First-principles data

With r2SCAN+rVV10, we obtain for initially bare wurtzite ZnO(10-10), after adsorbing 4.5 HCl per nm² (1.34 nm² cell) an avg. Bader partial charge, added H on 1 O of 0.61 e and an average H-O distance for added H with 1 bonded O neighbors of 0.977 angstrom.